Calculated properties

| Formula | Symmetry | System | Method | Remark | Result |
|---|---|---|---|---|---|
| bixbyite In2O3 | Ia-3 | C on O's site next to Ga on In's site, in its lowest form at each charge | DD-r2SCAN | the supercell may bias an open shell's anisotropy; not checked against measurements | minimum dE_f/dε over defect orientations for biaxial tensile strain in the (001) plane, q = +3, E_F at the VBM -224 meV/%; upper bound over defect orientations of the formation energy change per unit tensile biaxial strain in the (001) plane, charge +3, Fermi level at VBM 5 meV/%; strain derivative of the defect formation energy for uniaxial stress along [110] (tensile strain positive), charge state +3, E_F at the VBM, minimum over defect orientations -107 meV/%; formation energy change per unit tensile strain under [110] uniaxial stress, highest value over orientations, q = +3, E_F at the valence band maximum 39 meV/% |
| cubic Sc2O3 | - | F(O)–N(O) center, in its lowest form at each charge | DD-r2SCAN | the supercell may bias an open shell's anisotropy; not checked against measurements | minimum dE_f/dε over defect orientations for biaxial tensile strain in the (001) plane, q = +1, E_F at the VBM -65 meV/%; upper bound over defect orientations of the formation energy change per unit tensile biaxial strain in the (001) plane, charge +1, Fermi level at VBM -19 meV/%; strain derivative of the defect formation energy for uniaxial stress along [110] (tensile strain positive), charge state +1, E_F at the VBM, minimum over defect orientations -38 meV/%; formation energy change per unit tensile strain under [110] uniaxial stress, highest value over orientations, q = +1, E_F at the valence band maximum -1 meV/% |
| rutile SnO2 | - | Co(Sn), in its lowest form at each charge | DD-r2SCAN | the supercell may bias an open shell's anisotropy; not checked against measurements | dΔE_f/dε for (001) in-plane biaxial strain (positive in tension), q = -1, ε_F = 0 at the VBM 57 meV/%; formation energy change per unit tensile strain under [100] uniaxial stress, q = -1, E_F at the valence band maximum 11 meV/% |
| beta-Si3N4 | P63/m | Mg on Si's site next to interstitial H, in its lowest form at each charge | r2SCAN meta-GGA | the supercell may bias an open shell's anisotropy; not checked against measurements | strain derivative of the formation energy in charge state 0 under tensile biaxial strain in the (001) plane -300 meV/%; strain derivative of the defect formation energy for uniaxial stress along [100] (tensile strain positive), charge state 0, minimum over defect orientations -158 meV/%; dE_f/dε for uniaxial stress ∥ [100] (ε > 0 in tension, q = 0, max. over orientations) -40 meV/% |